Simulation summary

[HSE06 on r2SCAN geometries] amorphous-phase InGaZnO₄, O atom (bonded to 1 In, 1 Ga and 2 Zn; 3.99 Å from the defect) at an O vacancy holding one H (charge -1; as H on metal; the missing O was bonded to 2 In and 1 Zn; nearest metals In at 2.0 Å, In at 2.1 Å, Zn at 2.4 Å, Ga at 2.8 Å and Ga at 2.9 Å) (remark: such values missed their lab check; a learned potential made the glass; metals trap two of the electrons, and in HSE06 such forms are almost never as stable as charge +1): ¹⁷O QCC (C_Q) = -1.21 MHz